Relaxed structures from a DFT study of NH2 adsorbed on Si(111), with one OH on each top Si atom

They can include metastable forms and reference structures, such as a clean host or a free molecule. Learned potentials proposed many of the starting structures, and made any amorphous part.

A slab (H20NO9Si54, net moment 1 μB), relaxed in r2SCAN+rVV10 with the first 27 atoms held:
84
Lattice="11.531 0 0 -5.7655 9.9862 0 0 0 28" pbc="T T F"
H 1.922 1.11 5
H 5.765 1.11 5
H 9.609 1.11 5
H 0 4.439 5
H 3.844 4.439 5
H 7.687 4.439 5
H -1.922 7.768 5
H 1.922 7.768 5
H 5.765 7.768 5
Si 1.922 1.11 6.495
Si 5.766 1.11 6.495
Si 9.609 1.11 6.495
Si 0 4.438 6.495
Si 3.844 4.438 6.495
Si 7.687 4.438 6.495
Si -1.922 7.767 6.495
Si 1.922 7.767 6.495
Si 5.766 7.767 6.495
Si 0 0 7.28
Si 3.844 0 7.28
Si 7.687 0 7.28
Si -1.922 3.329 7.28
Si 1.922 3.329 7.28
Si 5.766 3.329 7.28
Si -3.844 6.657 7.28
Si 0 6.657 7.28
Si 3.844 6.657 7.28
Si 3.847 0.032 9.64
Si 11.523 0.009 9.625
Si -1.911 3.325 9.628
Si 5.762 3.326 9.621
Si -3.828 6.662 9.604
Si 3.829 6.662 9.624
Si 1.911 9.975 9.615
Si 1.935 3.331 9.65
Si 0.011 6.636 9.655
Si 5.765 5.558 10.344
Si 0.01 2.221 10.435
Si 7.691 2.209 10.368
Si -1.937 5.538 10.43
Si -3.844 8.877 10.364
Si -0.012 8.868 10.402
Si 3.835 8.881 10.405
Si 3.856 2.249 10.495
Si 1.946 5.534 10.492
Si 5.761 5.546 12.649
Si 7.693 2.167 12.698
Si -3.878 8.82 12.691
Si -0.046 8.834 12.745
Si 0.028 2.195 12.797
Si -2.031 5.516 12.791
Si 3.798 8.864 12.755
Si 3.875 2.219 12.884
Si 1.927 5.53 12.882
Si 1.945 1.005 13.539
Si 5.81 1.049 13.548
Si 9.614 1.091 13.528
Si 7.562 4.347 13.527
Si -0.085 4.437 13.518
Si -1.979 7.739 13.538
Si 5.719 7.732 13.475
Si 1.874 7.769 13.578
Si 3.379 4.152 14.203
O 5.733 7.621 15.142
O 1.968 0.711 15.182
O 5.977 0.932 15.21
O 9.585 0.999 15.197
O 7.376 4.218 15.172
O -0.149 4.392 15.215
O -1.981 7.71 15.201
O 1.838 7.771 15.241
O 2.364 3.412 15.329
N 4.541 4.831 15.336
H 4.774 5.819 15.28
H 6.442 4.42 15.409
H 1.511 3.848 15.523
H 2.128 1.549 15.648
H 6.413 1.69 15.618
H -0.476 5.202 15.626
H -2.315 8.509 15.625
H 5.633 8.453 15.617
H 1.591 8.614 15.64
H 9.733 1.832 15.657
H 4.213 4.647 16.28

A slab (H20NO9Si54, net moment 1 μB), relaxed in r2SCAN+rVV10 with the first 27 atoms held:
84
Lattice="11.531 0 0 -5.7655 9.9862 0 0 0 28" pbc="T T F"
H 1.922 1.11 5
H 5.765 1.11 5
H 9.609 1.11 5
H 0 4.439 5
H 3.844 4.439 5
H 7.687 4.439 5
H -1.922 7.768 5
H 1.922 7.768 5
H 5.765 7.768 5
Si 1.922 1.11 6.495
Si 5.766 1.11 6.495
Si 9.609 1.11 6.495
Si 0 4.438 6.495
Si 3.844 4.438 6.495
Si 7.687 4.438 6.495
Si -1.922 7.767 6.495
Si 1.922 7.767 6.495
Si 5.766 7.767 6.495
Si 0 0 7.28
Si 3.844 0 7.28
Si 7.687 0 7.28
Si -1.922 3.329 7.28
Si 1.922 3.329 7.28
Si 5.766 3.329 7.28
Si -3.844 6.657 7.28
Si 0 6.657 7.28
Si 3.844 6.657 7.28
Si 0.006 0.003 9.627
Si -1.912 3.316 9.629
Si 1.92 3.319 9.621
Si 5.778 3.326 9.631
Si 3.894 6.633 9.632
Si -3.839 6.658 9.63
Si 0.003 6.668 9.624
Si -1.911 9.983 9.626
Si 1.92 9.975 9.627
Si 1.941 5.548 10.342
Si 0.01 2.213 10.433
Si 3.854 2.218 10.376
Si 7.699 2.209 10.396
Si -1.915 5.537 10.373
Si -3.832 8.876 10.386
Si 0.006 8.874 10.434
Si 3.854 8.859 10.369
Si 5.827 5.514 10.479
Si 3.839 2.211 12.716
Si 7.695 2.15 12.741
Si -1.877 5.555 12.71
Si 1.917 5.554 12.671
Si 3.821 8.849 12.706
Si -3.842 8.863 12.731
Si -0.006 2.191 12.803
Si 5.645 5.601 12.85
Si -0.011 8.875 12.803
Si 9.6 1.026 13.527
Si 1.952 1.079 13.52
Si 5.748 1.126 13.548
Si 0.047 4.446 13.466
Si 3.757 4.413 13.492
Si -1.941 7.741 13.541
Si 1.926 7.729 13.516
Si 5.739 7.82 13.505
Si 8.244 4.11 13.85
N 6.726 4.969 14.35
H 6.125 4.363 14.921
H 6.931 5.785 14.937
O 9.535 0.867 15.189
O 2.061 0.952 15.198
O 5.768 1.247 15.218
O 3.756 4.326 15.176
O 0.027 4.493 15.166
O 1.991 7.504 15.18
O -2.008 7.574 15.205
O 5.778 7.712 15.183
O 8.922 3.7 15.312
H -1.711 4.054 15.475
H 0.274 5.354 15.53
H 4.896 1.323 15.618
H 9.278 1.702 15.611
H 3.489 5.147 15.608
H 1.908 1.78 15.667
H 2.148 8.307 15.69
H -2.284 8.361 15.687
H 5.772 8.555 15.65

A slab (H20NO9Si54, net moment 1 μB), relaxed in r2SCAN+rVV10 with the first 27 atoms held:
84
Lattice="11.531 0 0 -5.7655 9.9862 0 0 0 28" pbc="T T F"
H 1.922 1.11 5
H 5.765 1.11 5
H 9.609 1.11 5
H 0 4.439 5
H 3.844 4.439 5
H 7.687 4.439 5
H -1.922 7.768 5
H 1.922 7.768 5
H 5.765 7.768 5
Si 1.922 1.11 6.495
Si 5.766 1.11 6.495
Si 9.609 1.11 6.495
Si 0 4.438 6.495
Si 3.844 4.438 6.495
Si 7.687 4.438 6.495
Si -1.922 7.767 6.495
Si 1.922 7.767 6.495
Si 5.766 7.767 6.495
Si 0 0 7.28
Si 3.844 0 7.28
Si 7.687 0 7.28
Si -1.922 3.329 7.28
Si 1.922 3.329 7.28
Si 5.766 3.329 7.28
Si -3.844 6.657 7.28
Si 0 6.657 7.28
Si 3.844 6.657 7.28
Si 3.837 0.001 9.628
Si 7.689 0.011 9.638
Si 1.918 3.317 9.622
Si 5.756 3.318 9.641
Si -1.937 3.358 9.633
Si -3.823 6.641 9.633
Si -0.024 6.651 9.605
Si 3.86 6.653 9.634
Si 5.751 9.98 9.625
Si 1.91 5.55 10.342
Si -0.02 2.221 10.378
Si 3.832 2.212 10.442
Si 7.686 2.235 10.444
Si 5.787 5.534 10.429
Si -3.854 8.869 10.386
Si -0.001 8.864 10.375
Si 3.836 8.87 10.434
Si -1.917 5.553 10.488
Si -0.026 2.204 12.718
Si 1.847 5.525 12.669
Si -3.855 8.85 12.73
Si -0.032 8.79 12.714
Si 3.827 2.182 12.814
Si 7.646 2.161 12.808
Si 5.72 5.528 12.789
Si 3.828 8.855 12.804
Si -2.034 5.467 12.887
Si 5.739 0.978 13.542
Si 1.867 1.071 13.519
Si -0.037 4.414 13.494
Si 3.74 4.445 13.477
Si -1.949 7.714 13.513
Si 1.893 7.701 13.511
Si 9.604 1.106 13.558
Si 5.773 7.746 13.557
Si 7.116 4.098 14.014
N 8.568 4.911 14.682
O 5.769 0.791 15.201
O 1.741 0.942 15.195
O 9.611 1.214 15.228
H -2.336 4.306 15.217
O 0.06 4.314 15.175
O 3.71 4.478 15.177
O 1.862 7.464 15.176
O -1.951 7.711 15.194
O 5.864 7.667 15.226
H -3.15 5.739 15.252
O 6.289 3.585 15.37
H 5.398 3.966 15.511
H 3.428 5.328 15.54
H 10.487 1.191 15.627
H 5.974 1.635 15.636
H 0.296 5.148 15.598
H 6.305 8.415 15.644
H -1.778 8.566 15.603
H 1.867 1.773 15.667
H 1.779 8.268 15.701

A slab (H18O9Si54), relaxed in r2SCAN+rVV10 with the first 27 atoms held:
81
Lattice="11.531 0 0 -5.7655 9.9862 0 0 0 28" pbc="T T F"
H 1.922 1.11 5
H 5.765 1.11 5
H 9.609 1.11 5
H 0 4.439 5
H 3.844 4.439 5
H 7.687 4.439 5
H -1.922 7.768 5
H 1.922 7.768 5
H 5.765 7.768 5
Si 1.922 1.11 6.495
Si 5.766 1.11 6.495
Si 9.609 1.11 6.495
Si 0 4.438 6.495
Si 3.844 4.438 6.495
Si 7.687 4.438 6.495
Si -1.922 7.767 6.495
Si 1.922 7.767 6.495
Si 5.766 7.767 6.495
Si 0 0 7.28
Si 3.844 0 7.28
Si 7.687 0 7.28
Si -1.922 3.329 7.28
Si 1.922 3.329 7.28
Si 5.766 3.329 7.28
Si -3.844 6.657 7.28
Si 0 6.657 7.28
Si 3.844 6.657 7.28
Si 0.001 0.001 9.628
Si 3.844 0.001 9.628
Si 7.688 0.001 9.628
Si -1.921 3.33 9.628
Si 1.923 3.33 9.628
Si 5.766 3.329 9.628
Si -3.843 6.658 9.628
Si 0 6.658 9.628
Si 3.844 6.658 9.628
Si 0.001 2.22 10.412
Si 3.845 2.22 10.414
Si 7.689 2.219 10.413
Si -1.921 5.548 10.415
Si 1.922 5.548 10.414
Si 5.766 5.548 10.412
Si -3.843 8.877 10.413
Si 0.001 8.877 10.412
Si 3.845 8.877 10.414
Si 0.003 2.191 12.765
Si 3.846 2.191 12.768
Si 7.69 2.191 12.767
Si -1.922 5.52 12.769
Si 1.922 5.52 12.767
Si 5.765 5.52 12.765
Si -3.843 8.848 12.767
Si 0.001 8.849 12.766
Si 3.844 8.848 12.768
Si 1.925 1.075 13.543
Si 5.77 1.075 13.543
Si 9.614 1.075 13.543
Si 0 4.403 13.543
Si 3.844 4.404 13.543
Si 7.686 4.404 13.543
Si -1.921 7.733 13.544
Si 1.922 7.732 13.543
Si 5.767 7.731 13.542
O 1.926 0.959 15.21
O 5.774 0.957 15.21
O 9.618 0.96 15.21
O -0.001 4.283 15.21
O 3.844 4.291 15.21
O 7.679 4.288 15.21
O -1.92 7.621 15.21
O 1.919 7.617 15.21
O 5.767 7.61 15.209
H 1.941 1.8 15.679
H 5.798 1.797 15.68
H 9.643 1.802 15.678
H -0.002 5.124 15.681
H 3.843 5.133 15.678
H 7.664 5.13 15.679
H -1.917 8.463 15.678
H 1.913 8.458 15.679
H 5.769 8.45 15.681
